First-principles data

HSE06 gives MnP-type MoAs in Pnma (+1.5% uniaxial strain along [010], other dimensions held) a theoretical energy gap of 0.0 eV.
HSE06 predicts that Pb2CdSnTe4 in Cccm (+1.6% uniaxial strain along [100]) has a density of states N(E) averaged over approximately E_F ± 0.4 eV of 0.043 states/eV per atom.
r2SCAN-L gives RuAg2Cu3 in P3m1 (+2.4% biaxial strain in the (0001) plane, other dimensions held) (remark: doubtful) a maximum spin magnetic moment on a single atom of 1.006 μB.
PBEsol+DMFT gives VS2 in P4_2/mnm (+1.12% shear strain between [001] and [110]) a largest paramagnetic-state d-shell local moment at long times of 0.456 μB, a largest unscreened (instantaneous) d-shell local moment of 1.855 μB and a mass enhancement m*/m of 1.411.